DFT results

Q: What does AM05 give for hcp magnesium?
A: The a is 3.169 Å and the unit-cell parameter c is 5.196 Å.
In the lab, it shows a = 3.21, c = 5.21 Å (cph).